DFT results

RhCoYSi2 (space group I-4m2, #119) by r2SCAN -> plasma frequency 4.06 eV, rms Fermi velocity 4.56 ×10⁵ m/s, resistivity times mean free path 15.7 ×10⁻¹⁶ Ω m², lowest plasma frequency 3.48 eV, highest plasma frequency 5.03 eV, resistivity times mean free path along best axis 11.3 ×10⁻¹⁶ Ω m²
ScLa2Sb2 (space group P4/mbm, #127) by r2SCAN+rVV10 -> plasma frequency 1.98 eV, rms Fermi velocity 2.27 ×10⁵ m/s, resistivity times mean free path 34.5 ×10⁻¹⁶ Ω m², lowest plasma frequency 1.73 eV, highest plasma frequency 2.09 eV, resistivity times mean free path along best axis 32.2 ×10⁻¹⁶ Ω m²
GaZn2F8 (space group P-1, #2) by r2SCAN+rVV10 -> plasma frequency 0.78 eV, rms Fermi velocity 0.74 ×10⁵ m/s, resistivity times mean free path 70.5 ×10⁻¹⁶ Ω m², lowest plasma frequency 0.29 eV, highest plasma frequency 1.12 eV, resistivity times mean free path along best axis 43.1 ×10⁻¹⁶ Ω m²
AlZnAu3 (space group Cmcm, #63) by r2SCAN -> plasma frequency 7.92 eV, rms Fermi velocity 13.3 ×10⁵ m/s, resistivity times mean free path 10.6 ×10⁻¹⁶ Ω m², lowest plasma frequency 7.82 eV, highest plasma frequency 7.98 eV, resistivity times mean free path along best axis 10.4 ×10⁻¹⁶ Ω m²
Zn2Ni3Sb (space group P-3m1, #164) by r2SCAN -> plasma frequency 6.03 eV, rms Fermi velocity 6.43 ×10⁵ m/s, resistivity times mean free path 8.94 ×10⁻¹⁶ Ω m², lowest plasma frequency 5.79 eV, highest plasma frequency 6.14 eV, resistivity times mean free path along best axis 8.57 ×10⁻¹⁶ Ω m²
Au2PtFe (space group P4mm, #99) by r2SCAN -> plasma frequency 6.39 eV, rms Fermi velocity 6.77 ×10⁵ m/s, resistivity times mean free path 9.93 ×10⁻¹⁶ Ω m², lowest plasma frequency 6.09 eV, highest plasma frequency 6.53 eV, resistivity times mean free path along best axis 8.74 ×10⁻¹⁶ Ω m²
IrCu2Zn5 (space group I4/mmm) by r2SCAN -> plasma frequency 6.57 eV, rms Fermi velocity 9.27 ×10⁵ m/s, resistivity times mean free path 10.9 ×10⁻¹⁶ Ω m², lowest plasma frequency 5.10 eV, highest plasma frequency 7.19 eV, resistivity times mean free path along best axis 9.14 ×10⁻¹⁶ Ω m²
Al5Mn2Hf (space group I4/mmm, #139) by r2SCAN -> plasma frequency 3.20 eV, rms Fermi velocity 4.26 ×10⁵ m/s, resistivity times mean free path 22.5 ×10⁻¹⁶ Ω m², lowest plasma frequency 2.22 eV, highest plasma frequency 3.59 eV, resistivity times mean free path along best axis 18.6 ×10⁻¹⁶ Ω m²